DFT results

compound & symmetry & functional & K$_0$ [GPa] \\
\hline
Y$_2$Ag$_5$ & Ibam, No. 72 & DFT (r2SCAN) & 82 \\
IrGa$_{15}$Bi$_8$P$_8$ & C2, No. 5 & r²SCAN+rVV10 & 62 \\
BaIn$_2$Sb$_4$ & Pnma, No. 62 & r²SCAN+rVV10 & 38 \\
ZnAu$_2$O$_4$ & I4$_1$/amd, No. 141 & r²SCAN+U+rVV10 & 94 \\